Calculated properties

- Al (No. 225), germanium atoms randomly occupying aluminum lattice sites, concentration of 12.0 per 100 host sites: GGA-PBEsol smallest nearest-neighbour separation between germanium atoms 2.86 Å, shortest Ge–Al distance 2.75 Å, smallest nearest-neighbour separation between aluminum atoms 2.80 Å